Calculations on tetragonal SnMg4O5 in I4/mmm with r2SCAN yield a density of 4.378 g/cc, a mean NN distance of 2.072 angstrom, an a-axis length of 3.161 angstrom, a cell length c of 22.47 angstrom and a mean bond length between the Sn site and its 6 nearest neighbours of 2.350 angstrom.
Calculations on MnZnCu2Te4 in P-42m with r2SCAN (remark: not the ground state) yield a density of 6.072 g/cc, a mean NN distance of 2.609 angstrom, an a-axis length of 5.762 angstrom, a cell length c of 6.243 angstrom and a mean bond length between the Zn site and its 4 nearest neighbours of 2.665 angstrom.
Calculations on trigonal NiRhF6 in P-3 with r2SCAN yield a density of 5.048 g/cc, a mean NN distance of 1.908 angstrom, an a-axis length of 4.844 angstrom and a cell length c of 13.38 angstrom.
With r2SCAN+rVV10, we obtain for hexagonal GaN in P63/mmc a density of 4.576 g/cc, a mean NN distance of 1.839 angstrom, an a-axis length of 3.186 angstrom, a cell length c of 6.914 angstrom and a mean bond length between the Ga site and its 3 nearest neighbours of 1.839 angstrom. Experimentally, GaN (P63mc) has a density of 6.1 g/cm³ (298 K).
Calculations on rhombohedral FeCr2SnO6 in R3 with r2SCAN yield a density of 5.875 g/cc, a mean NN distance of 1.996 angstrom, an a-axis length of 5.146 angstrom, a cell length c of 13.85 angstrom and a mean bond length between the Fe site and its 6 nearest neighbours of 2.116 angstrom.
Calculations on trigonal CoFe in P-3m1 with r2SCAN (remark: not the ground state) yield a density of 8.391 g/cc, a mean NN distance of 2.465 angstrom, an a-axis length of 2.495 angstrom, a cell length c of 8.426 angstrom and a mean bond length between the Fe site and its 12 nearest neighbours of 2.547 angstrom. Experimentally, CoFe (wairauite, Pm-3m) has a density of 8.2 g/cm³.
With r2SCAN, we obtain for Ta2In in I4/mmm a density of 13.80 g/cc, a mean NN distance of 2.865 angstrom, an a-axis length of 3.494 angstrom, a cell length c of 9.401 angstrom and a mean bond length between the In site and its 10 nearest neighbours of 2.997 angstrom.
Calculations on trigonal CuLi2IrH6 in P-3m1 with HSE06 yield a density of 4.687 g/cc, a mean NN distance of 1.785 angstrom, an a-axis length of 4.742 angstrom, a cell length c of 5.016 angstrom and a mean bond length between the Cu site and its 6 nearest neighbours of 2.003 angstrom.
Calculations on orthorhombic ordered PbMg0.5Hg0.5S2 in Pmm2 with r2SCAN yield a density of 6.873 g/cc, a mean NN distance of 2.721 angstrom, an a-axis length of 3.938 angstrom, a unit cell dimension b of 5.851 angstrom, a cell length c of 8.048 angstrom and a mean bond length between the Hg site and its 6 nearest neighbours of 2.783 angstrom.
With r2SCAN, we obtain for tetragonal ZnTiN2 in I41/amd a density of 5.935 g/cc, a mean NN distance of 2.077 angstrom, an a-axis length of 4.205 angstrom, a cell length c of 8.941 angstrom and a mean bond length between the Zn site and its 6 nearest neighbours of 2.208 angstrom.
With PBEsol, we obtain for cubic FePt in Pm-3m (remark: not the ground state) a density of 15.12 g/cc, a mean NN distance of 2.616 angstrom, an a-axis length of 3.020 angstrom and a mean bond length between the Pt site and its 8 nearest neighbours of 2.616 angstrom. In experiments on FePt (tetraferroplatinum, tetragonal, P4/mmm), the density is 15.16 g/cm³.
Calculations on monoclinic WIr2 in C2/m with r2SCAN yield a density of 21.44 g/cc, a mean NN distance of 2.715 angstrom, an a-axis length of 8.696 angstrom, a unit cell dimension b of 3.880 angstrom, a cell length c of 5.491 angstrom and a β (conventional cell) of 108.2 °.
With r2SCAN, we obtain for monoclinic Zr2Au4Cd3 in C2/m a density of 12.45 g/cc, a mean NN distance of 2.862 angstrom, an a-axis length of 8.191 angstrom, a unit cell dimension b of 4.731 angstrom, a cell length c of 8.999 angstrom and a β (conventional cell) of 90.03 °.
With r2SCAN+D3(BJ), we obtain for monoclinic HfZr2PtSe8 in Pm a density of 6.782 g/cc and a mean NN distance of 2.603 angstrom.
With PBEsol, we obtain for orthorhombic ordered Sr0.5Ca1.5ZrS2Te2 in Amm2 a density of 4.449 g/cc, a mean NN distance of 2.772 angstrom, an a-axis length of 6.882 angstrom, a unit cell dimension b of 6.883 angstrom, a cell length c of 16.22 angstrom and a mean bond length between the Ca site and its 9 nearest neighbours of 3.335 angstrom.
With r2SCAN, we obtain for hexagonal YAgSi in P-62m a density of 6.228 g/cc, a mean NN distance of 2.777 angstrom, an a-axis length of 7.040 angstrom, a cell length c of 4.191 angstrom and a mean bond length between the Y site and its 15 nearest neighbours of 3.267 angstrom.